DFT results

r2SCAN run on hexagonal PdBaNaH3(10-10) slab (P6_3/mmc), terminated by a half-occupied layer of Na, with 2 H beneath finished: outward relaxation of surface Na atoms relative to the slab center = -0.24 angstrom
r2SCAN run on orthorhombic ordered Mg0.5Zn0.5O(100) slab (Pna2_1), MgZnO2-terminated, with MgZnO2 beneath finished: outward relaxation of surface Zn atoms relative to the slab center = -0.36 angstrom, outward relaxation of surface O atoms relative to the slab center = -0.06 angstrom, outward relaxation of surface Mg atoms relative to the slab center = -0.17 angstrom
r²SCAN+U run on cubic TaCoSr2O6(111) slab (Fm-3m), terminated by a half-occupied layer of Co, with SrO3 beneath finished: outward relaxation of surface Co atoms relative to the slab center = -0.42 angstrom
r2SCAN run on ZrOsGe (P-62m), (10-10) surface, ending in Zr over Ge finished: outward relaxation of surface Zr atoms relative to the slab center = -0.23 angstrom
r2SCAN run on orthorhombic AlPtMg(001) slab (Pnma), Mg-terminated, with Pt beneath finished: outward relaxation of surface Mg atoms relative to the slab center = -0.13 angstrom
r2SCAN run on orthorhombic CrZrSi(100) slab (Pnma), Zr-terminated, with Cr beneath finished: outward relaxation of surface Zr atoms relative to the slab center = -0.27 angstrom
r2SCAN run on orthorhombic Al4CuIrBa2(010) slab (Amm2), Al4CuIrBa2-terminated, with Al4CuIrBa2 beneath finished: outward relaxation of surface Ir atoms relative to the slab center = -0.19 angstrom, outward relaxation of surface Al atoms relative to the slab center = 0.01 angstrom, outward relaxation of surface Cu atoms relative to the slab center = -0.14 angstrom
r²SCAN+U run on spinel MnFe2O4 (Fd-3m), (110) surface, ending in half a plane of Fe over O finished: outward relaxation of surface Fe atoms relative to the slab center = -0.41 angstrom
r2SCAN run on orthorhombic NiSrGe(101) slab (Pnma), Sr-terminated, with Ge beneath finished: outward relaxation of surface Sr atoms relative to the slab center = -0.28 angstrom
r²SCAN+rVV10 run on BiSb2Te4 (R-3m), (01-12) surface, ending in Te over Te and Sb finished: outward relaxation of surface Te atoms relative to the slab center = 0.04 angstrom
r2SCAN run on monoclinic La2S3O12(001) slab (C2/c), terminated by a half-occupied layer of O, with O beneath finished: outward relaxation of surface O atoms relative to the slab center = 0.05 angstrom
r2SCAN run on tetragonal PdLa2BaO5(100) slab (P4/mbm), La-terminated, with 2 O beneath finished: outward relaxation of surface La atoms relative to the slab center = -0.40 angstrom
r2SCAN run on monoclinic RuYO4(10-1) slab (P2_1/c), Y-terminated, with RuO beneath finished: outward relaxation of surface Y atoms relative to the slab center = -0.45 angstrom
r2SCAN run on tetragonal InRh2La2(201) slab (P4/mbm), Rh-terminated, with La beneath finished: outward relaxation of surface Rh atoms relative to the slab center = -0.46 angstrom
r2SCAN run on BaGe7P12 (R-3), (11-20) surface, ending in half a plane of BaGe over P finished: outward relaxation of surface Ge atoms relative to the slab center = 0.01 angstrom, outward relaxation of surface Ba atoms relative to the slab center = -0.65 angstrom
r²SCAN+rVV10 run on orthorhombic SeS(133) slab (Fddd), SeS-terminated, with SeS and SeS beneath finished: outward relaxation of surface S atoms relative to the slab center = -1.50 angstrom, outward relaxation of surface Se atoms relative to the slab center = 0.22 angstrom
r2SCAN run on rock-salt ZrC(110) slab, ZrC-terminated, with ZrC beneath finished: outward relaxation of surface C atoms relative to the slab center = -0.10 angstrom, outward relaxation of surface Zr atoms relative to the slab center = -0.14 angstrom
r2SCAN run on tetragonal CuTi2(101) slab (I4/mmm), terminated by a half-occupied layer of Cu, with Ti beneath finished: outward relaxation of surface Cu atoms relative to the slab center = -0.07 angstrom
r2SCAN run on orthorhombic CuBiO3(011) slab (Pnma), terminated by a half-occupied layer of O, with a half-occupied layer of Cu, a half-occupied layer of O and Bi beneath finished: outward relaxation of surface O atoms relative to the slab center = -0.22 angstrom
r²SCAN+rVV10 run on rhombohedral GdRbSe2(10-14) slab (R-3m), Se-terminated, with RbGd beneath finished: outward relaxation of surface Se atoms relative to the slab center = 0.00 angstrom
r2SCAN run on monoclinic Al2GaBiO6(001) slab (C2/c), O-terminated, with O and Al beneath finished: outward relaxation of surface O atoms relative to the slab center = -0.40 angstrom
r²SCAN+rVV10 run on tetragonal CoLaSi(001) slab (P4/nmm), La-terminated, with Si beneath finished: outward relaxation of surface La atoms relative to the slab center = 0.01 angstrom
r2SCAN run on cubic Y2CaO4(111) slab (Fd-3m), terminated by a half-occupied layer of Y, with Ca beneath finished: outward relaxation of surface Y atoms relative to the slab center = -0.10 angstrom
r2SCAN run on monoclinic ZnB2O4(100) slab (C2/c), B-terminated, with 2 O beneath finished: outward relaxation of surface B atoms relative to the slab center = -0.34 angstrom
r2SCAN run on monoclinic NaHSeO4(10-2) slab (P2_1/c), terminated by a half-occupied layer of O, with H beneath finished: outward relaxation of surface O atoms relative to the slab center = 0.02 angstrom
r2SCAN run on FeB-type CuEu(101) slab, Eu-terminated, with Eu and Cu beneath finished: outward relaxation of surface Eu atoms relative to the slab center = -0.16 angstrom
r2SCAN run on orthorhombic ReThB4(010) slab (Cmmm), Th-terminated, with 2 B beneath finished: outward relaxation of surface Th atoms relative to the slab center = -0.01 angstrom
r2SCAN run on orthorhombic MnZrGe(100) slab (Pnma), Zr-terminated, with Mn beneath finished: outward relaxation of surface Zr atoms relative to the slab center = -0.27 angstrom
r2SCAN run on BaSiF6 (R-3m), (10-10) surface, ending in F (out of 3 F) over 2 F (out of 3 F) and BaSi finished: outward relaxation of surface F atoms relative to the slab center = -0.04 angstrom
r²SCAN+rVV10 run on rhombohedral ordered Sr0.5Ca0.5Te(10-17) slab (R-3m), terminated by a half-occupied layer of Ca, with Te beneath finished: outward relaxation of surface Ca atoms relative to the slab center = -0.32 angstrom
r2SCAN run on delta-InNi(110) slab, InNi-terminated, with InNi beneath finished: outward relaxation of surface Ni atoms relative to the slab center = -0.15 angstrom, outward relaxation of surface In atoms relative to the slab center = 0.17 angstrom
r2SCAN run on orthorhombic Ti2B3(010) slab (Cmcm), Ti-terminated, with B beneath finished: outward relaxation of surface Ti atoms relative to the slab center = -0.07 angstrom